DFT results

Q: What does r2SCAN meta-GGA give for Mg$_{2}$Pd$_{3}$Ag [P-3m1] (remark: elastically unstable)?
A: The crystal density is 8.37 g/cm^3.

Q: What does r2SCAN meta-GGA give for Zr$_{2}$Ti [Cmcm]?
A: The crystal density is 5.93 g/cm^3.

Q: What does r²SCAN+rVV10 give for In$_{2}$Te$_{2}$Se [I4$_{1}$md] (remark: elastically unstable)?
A: The crystal density is 4.68 g/cm^3.

Task: estimate the r²SCAN+rVV10 result for C$_{7}$H$_{12}$AgNO$_{3}$S [C2].
Answer: crystal density 2.00 g/cm^3

Task: estimate the r2SCAN meta-GGA result for BaCuInP$_{2}$ [C2/m] (remark: elastically unstable).
Answer: crystal density 5.13 g/cm^3

Task: estimate the r²SCAN+rVV10 result for SnGe$_{2}$Te$_{3}$ [Immm].
Answer: crystal density 6.38 g/cm^3

Task: estimate the r²SCAN+rVV10 result for tetragonal Tl$_{3}$PbBr$_{5}$.
Answer: crystal density 7.00 g/cm^3
Experiment gives Tl3PbBr5 (orthorhombic, P212121) a density of 6.8 g/cm³.

Task: estimate the r2SCAN meta-GGA result for MgZrMoO$_{6}$ [P4$_{2}$nm].
Answer: crystal density 4.90 g/cm^3

Q: What does r2SCAN meta-GGA give for Ba2RhIn [Amm2] (remark: elastically unstable)?
A: The crystal density is 5.63 g/cm^3.

Task: estimate the r2SCAN meta-GGA result for LaTeO4F [C2/m].
Answer: crystal density 4.46 g/cm^3

Task: estimate the r2SCAN meta-GGA result for CuAgAuIn [F-43m] (remark: elastically unstable).
Answer: crystal density 11.8 g/cm^3

Q: What does r2SCAN meta-GGA give for ErSi2 [P6/mmm] (remark: elastically unstable)?
A: The crystal density is 6.69 g/cm^3.
When it is measured, the density is 7.257 g/cm³ (X-ray).

Task: estimate the r2SCAN meta-GGA result for Fe$_{14}$GaSi [P4/mmm] (remark: elastically unstable).
Answer: crystal density 7.63 g/cm^3

Task: estimate the r2SCAN meta-GGA result for InGa$_{7}$ [I4/mmm].
Answer: crystal density 6.59 g/cm^3

Task: estimate the r2SCAN meta-GGA result for MgIn$_{6}$Sn$_{5}$ [Cmmm].
Answer: crystal density 6.90 g/cm^3

Task: estimate the r2SCAN meta-GGA result for KLiTiO$_{3}$ [Cmcm].
Answer: crystal density 3.14 g/cm^3

Q: What does r²SCAN+rVV10 give for SrBiSb [Cmcm]?
A: The crystal density is 7.19 g/cm^3.

Q: What does r2SCAN meta-GGA give for AuRhF5 [C2/c]?
A: The crystal density is 6.22 g/cm^3.

Task: estimate the r2SCAN meta-GGA result for Zn4InSn [F-43m] (remark: elastically unstable).
Answer: crystal density 7.44 g/cm^3

Q: What does r2SCAN meta-GGA give for NbPdBi [I4/mmm] (remark: elastically unstable)?
A: The crystal density is 11.1 g/cm^3.

Q: What does r²SCAN+U give for orthorhombic GdNiO$_{3}$?
A: The crystal density is 8.08 g/cm^3.

Task: estimate the r²SCAN+rVV10 result for PbTiO$_{3}$ [C2/m] (remark: elastically unstable).
Answer: crystal density 6.57 g/cm^3
As measured, PbTiO3 (tetragonal, P4mm) has a density of 7.95 g/cm³ (single crystal, 293 K).

Task: estimate the r2SCAN meta-GGA result for CaTi$_{2}$O$_{5}$ [Cmcm] (remark: elastically unstable).
Answer: crystal density 3.02 g/cm^3

Task: estimate the r2SCAN meta-GGA result for Ni$_{2}$Pd [Fd-3m].
Answer: crystal density 10.2 g/cm^3

Task: estimate the r2SCAN meta-GGA result for V$_{3}$Cr$_{7}$ [C2/m].
Answer: crystal density 6.68 g/cm^3

Task: estimate the r2SCAN meta-GGA result for Sc$_{2}$TiIr$_{3}$ [Cmmm] (remark: elastically unstable).
Answer: crystal density 12.3 g/cm^3

Q: What does r2SCAN meta-GGA give for NiPdPt6 [P4/mmm]?
A: The crystal density is 18.8 g/cm^3.

Q: What does r2SCAN meta-GGA give for Mg$_{2}$Mn$_{3}$ScS$_{8}$ [C2/m]?
A: The crystal density is 3.06 g/cm^3.

Q: What does r2SCAN meta-GGA give for Ba2Fe2N3 [Cmce]?
A: The crystal density is 5.57 g/cm^3.

Task: estimate the r²SCAN+U result for Sr$_{3}$LaMn$_{4}$O$_{12}$ [P-42m].
Answer: crystal density 5.99 g/cm^3

Q: What does r²SCAN+U give for Mg6CrO8 [Fm-3m]?
A: The crystal density is 3.68 g/cm^3.

Q: What does r2SCAN meta-GGA give for InSnP14 [Pnma]?
A: The crystal density is 3.09 g/cm^3.